DFT results

[HSE06] Ti3Pt4 (space group I4/mmm, no. 139), +1.6% [100] uniaxial strain (remark: without LO-TO splitting): maximum zone-center phonon frequency (no LO-TO splitting) = 286 cm-1